Simulation summary

When Sc4Ge2AsSe (R-3m) is calculated with r²SCAN, the incompressibility is 83 GPa.
When Cs2AuI5 (I4mm) is calculated with HSE, the computed Eg (direct) is 1.20 eV.
We ran r²SCAN on Ag3Mg2TaO6 (C2/m) and found that its net magnetic moment μ is 0.00 μB/atom.
When a (12-32) slab of VMnCo3Si (R3m) is calculated with r²SCAN, the γ_surf is 2.39 J/m².
When Cs2Cd2O3 (C2/m) is calculated with r²SCAN, the formation energy from the elements is -1.25 eV atom⁻¹.
We ran r²SCAN on Ni2BeB3 (Cmcm) and found that its shear modulus of elasticity is 87 GPa and its elastic modulus is 231 GPa.
When a (0 1 0) slab of Ag2S (Cmcm) is calculated with r²SCAN, the ionization potential is 6.13 eV.
We ran r²SCAN on ZnGaPS (Pmn21) and found that its mass density is 4.13 g/cc, its signed distance to the hull of all other phases (positive above) is 15 meV per atom and its E_coh is 3.40 eV atom⁻¹.
We ran r²SCAN on A15 V3Sb and found that its ΔE for the lowest-energy site swap of two unlike atoms is 3.22 eV.
We ran HSE on B2SO6 (Cc) and found that its computed band gap is 8.60 eV.
When Pd4GaAl4 (P-4c2) is calculated with r²SCAN, the net magnetic moment μ is 0.00 μB/atom.
When Sr2Pa2O7 (Fd-3m) is calculated with SCAN, the computed band gap is 1.67 eV.
When Ag10Si4O13 (P-1) is calculated with r²SCAN, the mass density is 6.32 g/cc, the signed distance to the hull of all other phases (positive above) is 23 meV per atom and the E_coh is 4.53 eV atom⁻¹.
We ran r2SCAN+rVV10 on TlPa2O6 (P-3m1) and found that its mean atomic volume is 14.3 A^3/atom.
When a (10-10) slab of Pd3Pt3BeTe2 (P-62m) (slab: large) is calculated with BEEF-vdW, on RPBE's structures, the O adsorption energy (BEEF-vdW) is 1.66 eV, the OH adsorption energy (BEEF-vdW) is 0.50 eV and the BEEF-vdW adsorption energy difference E_ads(O) − E_ads(OH) is 1.16 eV.
When a neutral missing N atom in CsHf2N3 (P-3m1) (N-rich) is calculated with r²SCAN, the E_form is 3.35 eV.